AgCrTe2 [R3m] (+1% (0001) biaxial strain) was studied in PBE, where its out-of-plane strain ε_⊥ for the (0001) orientation equals -0.940 %.

CaZnO2 [P3m1] (-2% (0001) biaxial strain) was studied in PBEsol, where its out-of-plane strain ε_⊥ for the (0001) orientation equals 1.509 %.

tellurium-I (+0.8% (0001) biaxial strain) was studied in r2SCAN+D3(BJ), where its out-of-plane strain ε_⊥ for the (0001) orientation equals -0.493 %.

Mg3Se2Te [P3m1] (-0.75% biaxial strain in the (0001) plane) was studied in PBEsol, where its out-of-plane strain ε_⊥ for the (0001) orientation equals 0.759 %.

Within r²SCAN, Mo2Ru2CP3 [P3m1] (+1.5% (0001) biaxial strain) is found to have an out-of-plane strain ε_⊥ for the (0001) orientation of -1.030 %.

Within PBEsol, MgNi2O3 [P-3m1] (-1% (0001) biaxial strain) is found to have an out-of-plane strain ε_⊥ for the (0001) orientation of 0.960 %.

NbMoN2 [P-3m1] (+1% (0001) biaxial strain) was studied in r²SCAN, where its out-of-plane strain ε_⊥ for the (0001) orientation equals -0.492 %.

MgCdTe2 [R3m] (-0.75% (0001) biaxial strain) was studied in PBEsol, where its out-of-plane strain ε_⊥ for the (0001) orientation equals 0.658 %.

Within PBE, Li2TaNbS6 [R3] (+2% (0001) biaxial strain) is found to have an out-of-plane strain ε_⊥ for the (0001) orientation of -1.365 %.

BaSr2P2O8 [R-3m] (+1.5% (0001) biaxial strain) was studied in PBE, where its out-of-plane strain ε_⊥ for the (0001) orientation equals -0.918 %.

LaAl3C3 [P6_3/mmc] (+2.4% (0001) biaxial strain) was studied in PBEsol, where its out-of-plane strain ε_⊥ for the (0001) orientation equals -1.048 %.

Within PBE, Pb2TeS [R-3m] (+3% (0001) biaxial strain) is found to have an out-of-plane strain ε_⊥ for the (0001) orientation of -3.080 %.